Computed values

Q: What does rev-vdW-DF2 give for Si2H6 on the Si-terminated PtSi(011) surface (axes b < a < c) (remark: this method missed its lab check on binding energies)?
A: The harmonic Gibbs free energy of adsorption at 10 Pa and 200 °C is 0.71 eV, the harmonic Gibbs free energy of adsorption at 10 Pa and 300 °C is 0.92 eV and the harmonic Gibbs free energy of adsorption at 10 Pa and 400 °C is 1.13 eV.

Q: What does optB88-vdW//rev-vdW-DF2 give for NiCl2 surface species on a NiSi2(111) slab with silicon termination (remark: the same calculation in rev-vdW-DF2 missed its lab check on binding energies)?
A: The harmonic Gibbs free energy of adsorption at 10 Pa and 200 °C is -1.93 eV, the harmonic Gibbs free energy of adsorption at 10 Pa and 300 °C is -1.68 eV and the harmonic Gibbs free energy of adsorption at 10 Pa and 400 °C is -1.43 eV.

Task: estimate the r2SCAN+rVV10//rev-vdW-DF2 result for N/Ti-terminated TiN(100) with adsorbed CO (remark: the same calculation in rev-vdW-DF2 missed its lab check on binding energies).
Answer: harmonic Gibbs free energy of adsorption at 10 Pa and 200 °C 0.17 eV, harmonic Gibbs free energy of adsorption at 10 Pa and 300 °C 0.39 eV and harmonic Gibbs free energy of adsorption at 10 Pa and 400 °C 0.61 eV

Task: estimate the r2SCAN+rVV10//rev-vdW-DF2 result for Rh(acac)3 adsorbed on Al/Rh-terminated RhAl(110) (acac: acetylacetonate) (remark: the same calculation in rev-vdW-DF2 missed its lab check on binding energies).
Answer: harmonic Gibbs free energy of adsorption at 10 Pa and 200 °C 0.26 eV, harmonic Gibbs free energy of adsorption at 10 Pa and 300 °C 0.62 eV and harmonic Gibbs free energy of adsorption at 10 Pa and 400 °C 0.96 eV

Task: estimate the r2SCAN+rVV10//rev-vdW-DF2 result for CH3* on Mo(321) (remark: the same calculation in rev-vdW-DF2 missed its lab check on binding energies).
Answer: harmonic Gibbs free energy of adsorption at 10 Pa and 200 °C -1.63 eV, harmonic Gibbs free energy of adsorption at 10 Pa and 300 °C -1.39 eV and harmonic Gibbs free energy of adsorption at 10 Pa and 400 °C -1.16 eV

Task: estimate the optB88-vdW//rev-vdW-DF2 result for C2H4 surface species on a NbSi2(10-12) slab with silicon termination (remark: the same calculation in rev-vdW-DF2 missed its lab check on binding energies).
Answer: harmonic Gibbs free energy of adsorption at 10 Pa and 200 °C 0.17 eV, harmonic Gibbs free energy of adsorption at 10 Pa and 300 °C 0.43 eV and harmonic Gibbs free energy of adsorption at 10 Pa and 400 °C 0.69 eV

Task: estimate the RPBE//rev-vdW-DF2 result for Al/Sc-terminated Al3Sc(111) with adsorbed CH3NC(CH3)NCH2 (remark: the same calculation in rev-vdW-DF2 missed its lab check on binding energies).
Answer: harmonic Gibbs free energy of adsorption at 10 Pa and 200 °C -0.24 eV, harmonic Gibbs free energy of adsorption at 10 Pa and 300 °C 0.06 eV and harmonic Gibbs free energy of adsorption at 10 Pa and 400 °C 0.35 eV

Q: What does rev-vdW-DF2 give for CH3N(CH3)CHCH2(ads) on the mixed Ni–Si termination of NiSi(010) (unit cell edges b < a < c) (remark: this method missed its lab check on binding energies)?
A: The harmonic Gibbs free energy of adsorption at 10 Pa and 200 °C is -0.52 eV, the harmonic Gibbs free energy of adsorption at 10 Pa and 300 °C is -0.21 eV and the harmonic Gibbs free energy of adsorption at 10 Pa and 400 °C is 0.09 eV.